Task: estimate the r2SCAN meta-GGA result for C trapped at a vacancy in Au (Fm-3m) (C next to 5 Au) (remark: rough, from a coarse k-mesh).
Answer: Ω$_{rel}$ 2.8 Å³

Q: What does r²SCAN+rVV10 give for the In_n cluster (n = 6) on silylated α-cristobalite SiO$_2$(101) (OSiMe3 coverage 2.4 nm⁻², OH coverage 2.4 nm⁻²) (lowest form found, unreacted with the surface) (remark: this method missed its lab check; an atom lies within the surface; may include a change of the surface itself; includes the cost of raising sunken adatoms to the surface)?
A: The cluster binding energy per atom vs. separated adatoms on the surface (positive = bound) is 1.04 eV.

Q: What does r²SCAN+rVV10 give for wurtzite ZnO with Al on 4.17% of the cation sites and compensating vacancies on 2.08% of the cation sites (stress-free, one quasi-random Zn45Al2O48 cell) (remark: not checked against measurements)?
A: The longitudinal wave velocity along the c axis at constant electric displacement is 6.43 km/s.

Q: What does r2SCAN meta-GGA give for cleavage through a sheet of Ru on Ti sites in the (100) plane of TiN (Fm-3m) (2.79 Ru per nm² or 1 per 4 primitive cells of the plane, neutral cell, cut between atomic planes 2.12 Å apart, with Ti and N outermost on both sides) (remark: not checked against measurements)?
A: The change in the work of rigid separation from the pure host value, per ruthenium atom is -0.76 eV, the theoretical cohesive strength for rigid-block separation is 30.7 GPa and the relative change in peak traction with respect to the pure crystal is -4.3 %.

Q: What does RPBE//rev-vdW-DF2 give for atomic Cl adsorbed on Si-terminated TaSi2(10-12) precovered with 15.7 Si per nm² (1.53 nm² cell) (remark: the same calculation in rev-vdW-DF2 missed its lab check on clean surfaces; the surface itself rearranges; the layer rearranges into a lower form than its reference; an adsorbed state may be short-lived; the layer has a lower arrangement that the search missed; the layer is metastable)?
A: The energy of adsorption (negative = exothermic) is -3.44 eV.

Task: estimate the r²SCAN+rVV10 result for a Cl atom (bonded to 4 Cu of the surface) of reacted Si2Cl6 (split into Cl5Si2 (on Cu) and Cl (on Cu)) on bare (100)-oriented copper surface (coverage 0.99 per nm²) (remark: other products may be lower).
Answer: length of the shortest bond from chlorine to surface copper 2.44 Å, maximum bond length r$_{max}$(Cl–Cu_surf) 2.49 Å and z − z(top heavy atom of the adsorbate-free surface) 1.7 Å

Task: estimate the HSE06 hybrid DFT result for a N–vacancy defect pair (N$_{\mathrm{O}}$–V$_{\mathrm{O}}$) in cubic yttrium oxide (charge +2, spin 1/2, about C1 symmetry, nucleus: O with 4 Y at 2.22 to 2.42 Å, 4.16 Å from the atom with the most spin).
Answer: isotropic part of the ¹⁷O hyperfine tensor -3.61 MHz, anisotropic ¹⁷O hyperfine coupling constant b (A∥ = a + 2b) -2.30 MHz, ¹⁷O nuclear quadrupole coupling e²Qq/h -1.29 MHz, η$_Q$ 0.53, Voronoi spin population of the atom 0.013 electrons and l = 0 projected spin population in the atom's PAW sphere 0.001 electrons

Task: estimate the PBEsol on HSE06 geometries result for a Ga–N defect pair (Ga$_{\mathrm{As}}$–N$_{\mathrm{As}}$) in zinc-blende gallium arsenide (F-43m) (charge -1, spin 1/2, about C1 symmetry, nucleus: As with 4 Ga at 2.46 to 2.51 Å, 3.88 Å from the atom with the most spin).
Answer: eQV_zz/h at the ⁷⁵As nucleus 27.6 MHz and Voronoi spin population of the atom 0.055 electrons

Q: What does LAK ΔSCF on r²SCAN geometries give for a Zn atom (neighbours O at 1.89, 1.94, 2.02 and 2.08 Å; nearest metal In at 2.90 Å) in amorphous In-Ga-Zn oxide (In:Ga:Zn = 5:1:6) (defect-free, quenched sample 6) (remark: not checked against measurements; a learned potential made the glass)?
A: The Zn 2p binding energy relative to the average for zinc in the defect-free film is 0.14 eV.

Q: What does rev-vdW-DF2 give for W(CO)$_6$ on the bare nickel (111) surface (coverage 1.20 per nm², intact) (remark: the same calculation in r2SCAN+rVV10 missed its lab check; at best metastable, as a reacted form is lower in r2SCAN+rVV10)?
A: The adsorption energy, defined as E(adsorbate/surface) − E(surface) − E(free adsorbate) is -2.26 eV.

Task: estimate the B3LYP-D4/C-PCM result for the third intermediate in the aqueous cleavage of the Si-O bond of SiF3-OSiH3 (a cluster model of SiO2) by acetic acid (3 further explicit waters, etchant at 1 mol/L, associative path; at this point: adduct).
Answer: distance between the central Si and the leaving O 1.895 Å

Q: What does optB88-vdW//rev-vdW-DF2 give for CH$_3$OH* dissociation into CH$_2$OH* + H* on the Rh(111) surface at an acac coverage of 1.9 nm⁻² (1.57 nm² cell, acac: acetylacetonate) (remark: the same calculation in rev-vdW-DF2 missed its lab check on clean surfaces' barriers; the barrier may be too high, as the path starts above the reactants' lowest state)?
A: The forward barrier E$_a$,fwd, referenced to the adsorbed reactant is 0.87 eV and the activation barrier for the back reaction starting from separately adsorbed products is 0.54 eV.